First-principles data

According to an optimally tuned hybrid (PBE-based, with a spin-orbit correction), Ag$_{2}$AlBS$_{4}$ (I-4, No. 82) has a calculated difference between the minimum direct gap and the fundamental gap with the optimally tuned hybrid functional of 0.20 eV. According to an optimally tuned hybrid (PBE-based, with a spin-orbit correction), MgZn$_{2}$Se$_{3}$ (Cc, No. 9) has a calculated difference between the minimum direct gap and the fundamental gap with the optimally tuned hybrid functional of 0.00 eV.